DFT results

rev-vdW-DF2 predicts that the Sc-terminated ScSi(010) surface with one Sc atom at 4.8 Å depth replaced by Ni (cell axes ordered c < a < b) has a height of Ni above the clean surface's top atoms of -4.59 Å, a displacement of Ni from the lattice site of 0.76 Å, a distance from Ni to the nearest Si of 2.37 Å, a Bader charge of Ni of -0.34 e and a largest displacement of a host atom of 0.22 Å.

rev-vdW-DF2 gives ε-TaN(10-11), N-terminated, with one N at 4.8 Å depth replaced by Ni a height of Ni above the clean surface's top atoms of -4.67 Å, a displacement of Ni from the lattice site of 0.33 Å, a distance from Ni to the nearest Ta of 2.18 Å, a Bader charge of Ni of -0.95 e and a largest displacement of a host atom of 0.34 Å.

rev-vdW-DF2 gives Ni in place of one Ti atom 4.6 Å below the Si/Ti-terminated C54-TiSi2(131) surface (axes a < b < c) a height of Ni above the clean surface's top atoms of -4.63 Å, a displacement of Ni from the lattice site of 0.04 Å, a distance from Ni to the nearest Si of 2.48 Å, a Bader charge of Ni of -0.21 e and a largest displacement of a host atom of 0.20 Å.